compound & system & method & remark & E$_{ads}$ per adsorbate at 10.9 nm⁻² (average, negative = bound) [eV] & E$_{ads}$ per adsorbate at 11.8 nm⁻² (average, negative = bound) [eV] \\
\hline
CH$_{3}$ adsorbed on Ir(100) & in-plane cell area 1.19 nm² & rev-vdW-DF2 & a forced packing, past saturation & -1.94 & -1.74 \\